Calculated properties

V_O–NH complex near the m-HfO$_2$(001)/a-SiO$_2$ interface, z = 2.0 Å into amorphous SiO$_2$, with z = 0 at interface 1
functional: HSE06
remark: one site in one model; not checked against measurements
passivation reaction energy (negative if exothermic) exchanging atoms with N2 molecules and H2 molecules (Fermi level at mid-gap of monoclinic HfO2): -0.34 eV
passivation reaction energy (negative if exothermic) from NH3, releasing H2 (Fermi level at mid-gap of monoclinic HfO2): 0.78 eV

As dangling bond (backed by one Al, one Ga and one In) with added NH2 near the interface of Al2O3 on As-terminated In0.5Ga0.5As(001), interface 2: In$_{0.5}$Ga$_{0.5}$As(001)/Al$_2$O$_3$, lower In$_{0.5}$Ga$_{0.5}$As face, As termination, 0.8 Å into In$_{0.5}$Ga$_{0.5}$As
functional: HSE06
remark: one site in one model; the defect moves or rebonds away from this site; the site was built around H, so may be tight; a lower structure may be missing; the passivant also bonds to other atoms; not checked against measurements
passivation reaction energy (negative = exothermic) with N$_2$ and H$_2$ molecules as reservoirs, E$_F$ at mid-gap of In$_{0.5}$Ga$_{0.5}$As: -1.07 eV
NH$_3$-based passivation reaction energy with 1/2 H$_2$ by-product (negative if exothermic), Fermi energy at mid-gap of In$_{0.5}$Ga$_{0.5}$As: 0.04 eV

Ge dangling bond (backed by two O and one Ge) with added NH2 near the interface of GeO2 on Ge(001) (model 2), z = 1.2 Å into amorphous GeO$_2$, with z = 0 at interface 1
functional: HSE06
remark: one site in one model; the site was built around H, so may be tight; a lower structure may be missing; its depth differs with its charge; not checked against measurements
E$_{pass}$ with N$_2$ and H$_2$ molecules, E$_F$ at midgap of Ge, negative means exothermic: -1.77 eV
reaction energy ΔE of defect + NH$_3$ → passivated defect + 1/2 H$_2$ (Fermi level at Ge midgap, negative when exothermic): -0.65 eV

Ge dangling bond (backed by two Ge and one Si) with added NH2 near the interface of SiO2 on relaxed Si0.25Ge0.75(001), Si$_{0.25}$Ge$_{0.75}$ side of interface 2, d = 0.5 Å
functional: r²SCAN
remark: one site in one model; the site was built around H, so may be tight; a lower structure may be missing; not checked against measurements
passivation reaction energy (negative = exothermic) with N$_2$ and H$_2$ molecules as reservoirs, E$_F$ at mid-gap of Si$_{0.25}$Ge$_{0.75}$: -1.05 eV
NH$_3$-based passivation reaction energy with 1/2 H$_2$ by-product (negative if exothermic), Fermi energy at mid-gap of Si$_{0.25}$Ge$_{0.75}$: -0.06 eV

an O vacancy with added NH near the interface of amorphous Al2O3 on amorphous SiO2, 0.6 Å into the amorphous Al2O3 from interface 1
functional: HSE06
remark: one site in one model; not checked against measurements
passivation reaction energy, atom exchange with N$_2$ and H$_2$ molecules, negative for an exothermic reaction, with the Fermi level at mid-gap of amorphous Al$_2$O$_3$: -2.47 eV
passivation reaction energy using NH$_3$ as the source and giving off H$_2$ (negative for exothermic), with E$_F$ at mid-gap of amorphous Al$_2$O$_3$: -1.36 eV

Ga dangling bond (backed by three N) with added NH2 near the interface of Al2O3 on Al0.25Ga0.75N(0001), at a depth of 0.8 Å in Al$_{0.25}$Ga$_{0.75}$N, measured from interface 1 between its Ga face (0001) and Al$_2$O$_3$
functional: HISS
remark: one site in one model; the site was built around H, so may be tight; a lower structure may be missing; the passivant also bonds to other atoms; its depth differs with its charge; not checked against measurements
passivation reaction energy (negative = exothermic) with N$_2$ and H$_2$ molecules as reservoirs, E$_F$ at mid-gap of Al$_{0.25}$Ga$_{0.75}$N: -0.75 eV
NH$_3$-based passivation reaction energy with 1/2 H$_2$ by-product (negative if exothermic), Fermi energy at mid-gap of Al$_{0.25}$Ga$_{0.75}$N: 0.48 eV

an S vacancy with added NH near the interface of amorphous HfO2 on monolayer WS2, 1.5 Å into the monolayer WS2 from interface 1
functional: HSE06+D3(BJ)
remark: one site in one model; the passivant doesn't stay bonded at the defect; includes a wider rearrangement of the stack; not checked against measurements
passivation reaction energy (negative if exothermic) exchanging atoms with N2 molecules and H2 molecules (Fermi level at mid-gap of monolayer WS2): -3.58 eV
passivation reaction energy (negative if exothermic) from NH3, releasing H2 (Fermi level at mid-gap of monolayer WS2): -2.46 eV